First-principles data

Formula & Case & Method & Remark & Lattice thermal conductivity at 300 K with defect scattering from force-constant changes only [W m-1 K-1] \\
\hline
3C-carborundum & C-site Zn, q = +1, S = 3/2, without phonon–carrier scattering, n_def = 1×10²⁰ cm⁻³ & PBEsol (partly with r2SCAN force constants) + T-matrix and Boltzmann transport & the same calculation in r2SCAN missed its lab check on dopants that give free carriers; the defect's scattering is probably a little low; leaves out scattering by the defect's spin or reorientation; may not be converged in the phonon mesh; from a small supercell, whose images affect the defect strongly & 237 \\